optB88-vdW gives Zr4SeS3 [I4mm] (remark: doubtful: it includes the strain energy of another functional's geometry) an energy of mixing from ZrS and ZrSe in the P4/nmm structure of 18.29 meV/atom.
PBEsol gives AgNb3O8 [C2/c] a calculated band gap of 1.6 eV.
vdW-DF-C09 predicts that Mg4STe3 [Amm2] has an energy of formation of -1.0 eV per atom.
r2SCAN predicts that Mg2HfTiO6 [R3] (+1.5% uniaxial strain along [0001], other dimensions held) has a mean distance to the nearest neighbour of 1.968 Å, a shortest distance from Hf to its first shell of neighbours of 2.000 Å and a longest distance from Hf to its first shell of neighbours of 2.207 Å.